Simulation summary

Ga_Hf defect near the interface between amorphous HfO2 and the amorphous InGaZnO4 beneath it, 5.9 Å into the amorphous HfO2 from interface 2, at a site bonded to 7 O, Fermi level at the VBM of amorphous InGaZnO4, against α-Ga and hcp Hf
functional: HISS
remark: one site in one model; a hybrid's energy for a metal is a doubtful reference; not checked against measurements
defect formation energy in charge state +1: 5.20 eV
defect formation energy in charge state 0: 7.85 eV
defect formation energy in charge state -1: 9.30 eV

aqueous reaction between HF and SiF3-CH(SiH3)2 (a cluster analogue of SiC or SiCO) that breaks the Si–C linkage, 3 additional explicit water molecules, 1 M etchant, associative mechanism
functional: ωB97M-V/SMD//B3LYP-D4
remark: this method missed its lab check
electronic energy of the product complex relative to the isolated reactants: -115.0 kJ/mol

adsorbate-free W(110), Al atom (in AlCl2; bonded to 2 Cl, and to 4 W of the surface) of the adsorbed product of the step AlCl3 → AlCl2* + Cl*, adsorbed at a surface density of 0.88 × 10¹⁴ per cm²
functional: PBEsol ΔSCF on r2SCAN+rVV10 geometries
remark: not checked against measurements; the product may have lower forms
Al 2p3/2 BE shift from Al with 3 bonded Cl neighbors in AlCl3 vapor (WF of the adsorbate-free surface added): -4.49 eV

elementary step Si3H8* → SiH3SiHSiH3* + H* on the Si termination of tetragonal WSi2(112) at 8.0 nm⁻² Cl precoverage, in-plane cell area 1.24 nm²
functional: RPBE//rev-vdW-DF2
remark: the layer has a lower arrangement that the search missed; the surface itself rearranges; counts from the reactant's rearranged layer; the top may be too high, as its layer is in a higher form than the reactant's; may include a further rebuilding of the surface
E_a,app (from the gas-phase reactant): 2.66 eV
change in transition-state energy from the clean surface, with both energies relative to the gas: 1.96 eV

C_Hf defect near the interface between amorphous HfO2 and the amorphous SiO2 beneath it, a-SiO2 side, 0.1 Å from interface 2, site with 7 O nearest neighbors
functional: HSE06
remark: one site in one model; shallow levels aren't counted; includes a wider rearrangement of the stack; its depth differs with its charge
preferred charge state for a Fermi level at the valence band top of amorphous HfO2: 2 e
stable charge state at the CBM of amorphous HfO2: -4 e

beta-SiC, Mn dopant on a Si site, 3C polytype, charge 0, spin 3/2, about Cs symmetry, nucleus: Si with 4 C at 1.88 to 1.89 Å, 3.08 Å from the atom with the most spin, mean of 2 alike
functional: HSE06
remark: the isotropic part lacks core polarization
²⁹Si isotropic hf coupling (A_xx + A_yy + A_zz)/3: -9.66 MHz
axial component b of the ²⁹Si hyperfine tensor (A∥ = a + 2b): -0.75 MHz

gas-phase transition state leading from RuCl2(CO)2 and HI to the oxidative-addition product RuHCl2I(CO)2, singlet PES, step 1/2
functional: ωB97X-D3(BJ)
iodine–hydrogen distance for the bond that the reaction cleaves: 1.64 Å
iodine-hydrogen bond order from Mayer analysis for the bond that the reaction breaks: 0.84
Ru–I distance (bond formed in the reaction): 2.78 Å
Ru-I MBO (bond formed on reaction): 0.57
Ru–H distance (bond formed in the reaction): 2.25 Å
Ru-H MBO (bond formed on reaction): 0.12

atomic H adsorbate on the Si termination of TaSi2(10-12) after preadsorption of N(CH3)2 to a surface density of 3.9 per nm², in-plane cell area 1.53 nm²
functional: rev-vdW-DF2
remark: the surface itself rearranges
shortest H–Ta bond length between adsorbate and surface: 1.94 Å

2H-AlN, B dopant on an Al site next to a Si dopant on an Al site, charge 0, spin 1/2, about C1 symmetry, nucleus: N with 1 B at 1.59 Å and 3 Al at 1.90 to 1.92 Å, 1.59 Å from the atom with the most spin
functional: HSE06
¹⁴N HFC principal value A_ii (lowest in magnitude): 12.0 MHz
¹⁴N A-tensor eigenvalue of intermediate magnitude: 12.2 MHz
principal ¹⁴N hyperfine coupling constant of largest magnitude: 18.1 MHz
part of the ¹⁴N hyperfine constant a_iso due to core-electron spin polarization: -0.88 MHz

amorphous ZnSnO3, reaction Sn-O + H2O → Sn-OH + H-O of one molecule with one Sn-O bond, lowest found in a search over such bonds
functional: rev-vdW-DF2 on r2SCAN+rVV10 geometries
remark: barely checked against measurements; a learned potential made the glass; probably about 0.2 eV too low, to judge by coupled cluster on molecules; the search is unsure in glasses with a metal; the molecule may have easier ways to react; the attacked bond doesn't fully break
TS energy (relative to the isolated molecule and bare glass): 0.54 eV

amorphous InGaZnO_x (In/Ga/Zn molar ratio 5/1/6), In atom (bonded to 5 O at 2.03 to 2.52 Å), melt-quench model no. 7, without defects
functional: r2SCAN with semicore states
remark: such values missed their lab check, which had only other elements; a learned potential made the glass
nuclear quadrupole interaction constant C_Q(¹¹⁵In): 268 MHz

Mg-Mo co-doped wurtzite AlN with 37.5% Mg and 12.5% Mo on the cation sites, stress-free, one Al24Mg18Mo6N48 SQS, most favourable unconstrained ferroelectric reversal path identified in a cell of 48 f.u.
functional: HSE06 on r2SCAN+rVV10 geometries
remark: an electronic state is unsure; a structure has almost no gap, so the k-mesh may be too coarse; the saddle is unconfirmed; a structure wasn't relaxed in its final electronic state
theoretical electronic band gap (at the transition state): 0.53 eV

polar orthorhombic (Pca21) Hf0.5Zr0.5O2 with La on 3.12% of the cation sites and H on 1.56% of the anion sites, stress-free, one quasi-random Zr16Hf15LaO63H cell
functional: LDA
remark: not checked against measurements
average high-frequency dielectric constant ε_∞: 5.34

the reaction N2H4* → NH2NH* + H* on Rh(211) precovered with 1.7 (MeCp) per nm², 1.78 nm² cell
functional: harmonic transition-state theory on rev-vdW-DF2
remark: this method missed its lab check on clean surfaces' barriers; the layer has a lower arrangement that the search missed
log10(k_1/s⁻¹), forward step, T = 200 °C: 8.2
log10(k_1/s⁻¹), forward step, T = 300 °C: 9.1
log10(k_1/s⁻¹), forward step, T = 400 °C: 9.7
log10(k_rev/s⁻¹) at 300 °C, per site at unit coverages: 3.6

rutile TiO2, Ga dopant on a Ti site next to the H interstitial, q = -1, S = 1/2, approximately C1 symmetry
functional: HSE06
spin population summed over all Ga atoms: 0.00 electrons
spin population summed over all H atoms: 0.00 electrons
spin population summed over all O atoms: 0.05 electrons
spin population summed over all Ti atoms: 0.95 electrons

hydroxylated hexagonal La2O3(0001) surface at a coverage of 10.0 OH nm⁻², Hf atom (in C7H11HfN; bonded to N and 5 C, and to 2 O of the surface) of the adsorbed product of the step O-H* + O-Hf(C5H5)(NMe2)2* → (O)2Hf(C5H5)(NMe2)* + HNMe2 (earlier: HfCp(NMe2)3 binds at O-H and loses NMe2 as HNMe2), adsorbed at a surface density of 0.83 × 10¹⁴ per cm²
functional: HSE06 ΔSCF on r2SCAN+rVV10 geometries
remark: its lab check passed, but had no case like this; one of several forms of this termination; the surface is metastable, as it has a lower form; its calibration, in a metal, may not carry over; the product may have lower forms; a little less sure, as it converged slowly; less sure for a transition metal in a compound
E_B(Hf 4f7/2) (adsorbate-free surface E_vac = 0, calibrated to one experimental line): 19.22 eV